{"compound": "In4GaP2As3", "space_group": "C2", "system": "(100) surface, 18.7 Å film", "method": "DFT (PBEsol)", "calculated Eg (direct) [eV]": 0.881}
{"compound": "HfTi2C2N", "space_group": "P3m1, No. 156", "system": "(11-20) surface plane, 7.8 Å thick", "method": "DFT (PBEsol)", "DOS near EF (about ±0.2 eV) [states/eV per atom]": 0.322}
{"compound": "4H-tin(IV) sulfide", "system": "point defect Rh_Sn, site fraction 1/8", "method": "r²SCAN+rVV10", "unit cell dimension a [angstrom]": 3.660, "unit-cell parameter c [angstrom]": 11.40, "average distance from the dopant site to its 6 nearest neighbors [angstrom]": 2.389, "volumetric strain based on volume per atom [%]": -4.571}
{"compound": "ordered Cd0.5Zn0.5S0.8Te0.2", "space_group": "P1, No. 1", "system": "point defect In_Cd (site 5 of 5), site fraction 1/10", "method": "DFT (PBEsol)", "remark": "doubtful: it relaxed to a cell whose proportions differ from the given one's by over 8%", "substitutional energy [eV]": 0.98}
{"compound": "Y2CBr2", "space_group": "R-3m, No. 166", "system": "point defect Si_C, site fraction 1/7", "method": "rVV10", "substitutional energy [eV]": 0.57}
{"compound": "neptunium disilicide (NpSi2)", "space_group": "C2/c, No. 15", "system": "point defect Si_i^0, cell size N_atoms = 24", "method": "DFT (PBEsol)", "largest host-atom relaxation distance [angstrom]": 0.461}
{"compound": "rhombohedral nickel subselenide", "space_group": "R32, No. 155", "system": "(10-10) surface plane, 10.3 Å thick", "method": "HSEsol", "DOS near EF (about ±0.2 eV) [states/eV per atom]": 0.289}
{"compound": "Cu2Al5", "space_group": "R-3m, No. 166", "method": "r2SCAN meta-GGA", "unit cell dimension a [angstrom]": 2.786, "unit-cell parameter c [angstrom]": 45.20}
{"compound": "In3AlAs4", "space_group": "Pm", "method": "DFT-LDA", "calculated highest occupied to lowest unoccupied eigenvalue gap [eV]": 0.000}
{"compound": "BeHg3Te2S2", "space_group": "Cmm2, No. 35", "method": "WC", "remark": "doubtful: it includes the strain energy of another functional's geometry", "enthalpy of formation [eV/atom]": -0.26}
{"compound": "copper silver sulfide (AgCuS)", "space_group": "Pnma, No. 62", "system": "(100) surface plane, 4.0 Å thick", "method": "PET-OMat-S (machine-learned potential)", "surface energy γ [J/m²]": 0.57}
{"compound": "InAl4P3Sb2", "space_group": "R3m", "system": "(11-20) surface, 8.2 Å film", "method": "SOGGA", "ionization potential [eV]": 5.05}
{"compound": "uranium monoantimonide (USb)", "space_group": "Pm-3m, No. 221", "system": "point defect Bi_Sb, site fraction 1/16", "method": "DFT (PBEsol)", "DOS near EF (about ±0.4 eV) [states/eV per atom]": 2.489, "spin polarization near the Fermi level [%]": 77.38, "total magnetization of the cell [μB]": 44.92, "maximum site-projected spin moment [μB]": 2.360}
{"compound": "MgZnGaAl2", "space_group": "I4mm, No. 107", "system": "point defect Li_Mg, site fraction 1/5", "method": "HSE06 hybrid DFT", "DOS near EF (about ±0.4 eV) [states/eV per atom]": 0.196}
{"compound": "ZrPd6Ga", "space_group": "P4/mmm", "system": "In substituting for Pd (next to 2 Ga, 8 Pd and 2 Zr), 1 in 24", "method": "HSE12s", "DOS near EF (about ±0.4 eV) [states/eV per atom]": 0.158}
{"compound": "ordered Cd0.6Zn0.4Se0.2Te0.8", "space_group": "I-4m2, No. 119", "system": "(100) surface plane, 6.6 Å thick", "method": "HSE06 hybrid DFT", "ionization potential [eV]": 5.66}
{"compound": "V3MoB4", "space_group": "Pm", "method": "r2SCAN meta-GGA", "density [g/cm3]": 6.489, "average nearest-neighbor distance [angstrom]": 2.026, "unit cell dimension a [angstrom]": 4.354, "lattice constant b [angstrom]": 3.005, "unit-cell parameter c [angstrom]": 5.712, "β (conventional cell) [degrees]": 90.33}
{"compound": "RuAl12", "space_group": "Im-3, No. 204", "method": "PET-OMat-S (machine-learned potential)", "arithmetic mean of the Voigt and Reuss shear moduli [GPa]": 49.60, "VRH Young's modulus [GPa]": 125.6, "elastic stiffness coefficient c11 [GPa]": 141.0, "elastic stiffness coefficient c12 [GPa]": 63.88, "elastic stiffness coefficient c44 [GPa]": 58.71, "Hill-averaged Poisson ratio": 0.266}
{"compound": "CsAgCdTe2", "space_group": "I-4m2, No. 119", "system": "point defect Zn_Cd, site fraction 1/5", "method": "r2SCAN meta-GGA", "unit cell dimension a [angstrom]": 4.613, "unit-cell parameter c [angstrom]": 15.97, "average distance from the dopant site to its 8 nearest neighbors [angstrom]": 3.027, "volumetric strain based on volume per atom [%]": -1.147}
{"compound": "SrSnS2", "space_group": "P2_1/m, No. 11", "system": "(010) surface plane, 10.4 Å thick", "method": "DFT (PBEsol)", "conduction band minimum below the vacuum level [eV]": 3.27}
{"compound": "InAlPSb", "space_group": "P3m1", "method": "LAK", "DOS near EF (about ±0.4 eV) [states/eV per atom]": 0.046}
{"compound": "Ti5Sb3", "space_group": "P6_3/mcm, No. 193", "system": "point defect Sc_Ti (8-fold site), site fraction 1/20", "method": "DFT (PBEsol)", "DOS near EF (about ±0.4 eV) [states/eV per atom]": 1.035, "spin polarization near the Fermi level [%]": 3.93, "total magnetization of the cell [μB]": 2.638, "maximum site-projected spin moment [μB]": 0.184}
{"compound": "LaAl3O6", "space_group": "C2/c, No. 15", "system": "(001) surface plane, 10.9 Å thick", "method": "r²SCAN+D3(BJ)-ATM", "surface energy γ [J/m²]": 1.85}
{"compound": "ordered Mg0.5Cd0.5S0.5Se0.5", "space_group": "Pm, No. 6", "system": "(010) surface plane, 14.6 Å thick", "method": "DFT-LDA", "ionization potential [eV]": 6.11}
{"compound": "Sr2CoCuP2", "space_group": "P-6m2, No. 187", "system": "point defect V_Sr^0, cell size N_atoms = 24", "method": "r²SCAN+rVV10", "DOS near EF (about ±0.4 eV) [states/eV per atom]": 0.287, "spin polarization near the Fermi level [%]": -16.45, "maximum site-projected spin moment [μB]": 1.681}
{"compound": "T′-lanthanum copper oxide", "system": "vanadium atom occupying a Cu lattice site, site fraction 1/5", "method": "r2SCAN meta-GGA", "substitutional energy [eV]": -3.54}
{"compound": "ReSi5N8", "space_group": "P1, No. 1", "system": "widely separated impurity pair", "method": "DFT-LDA", "total magnetization of the cell [μB]": 2, "maximum site-projected spin moment [μB]": 0.696}
{"compound": "ordered Hf0.25Zr0.25Ti0.5N", "space_group": "R-3m, No. 166", "system": "(11-20) surface plane, 7.8 Å thick", "method": "r2SCAN meta-GGA", "surface energy γ [J/m²]": 2.87}
{"compound": "cubic double perovskite strontium aluminum tantalate", "system": "point defect S_O, site fraction 1/24", "method": "HSE06 hybrid DFT", "calculated largest Eg near the Fermi energy [eV]": 4.604, "calculated highest occupied to lowest unoccupied eigenvalue gap [eV]": 4.604}
{"compound": "Nb3Ir", "space_group": "Pm-3n", "system": "Re substituting for Ir, 1 in 8", "method": "DFT (PBEsol)", "remark": "doubtful", "substitutional energy [eV]": 0.95}
{"compound": "Sr3Co2O4Cl2", "space_group": "I4/mmm, No. 139", "system": "(101) surface plane, 3.8 Å thick", "method": "HSE12s", "maximum site-projected spin moment [μB]": 2.610}
{"compound": "ordered WS1.5Te0.5", "space_group": "Cm, No. 8", "system": "two-dimensional crystal, number of layers: 2", "method": "HSE06+D3(BJ)", "calculated Eg (direct) [eV]": 1.073}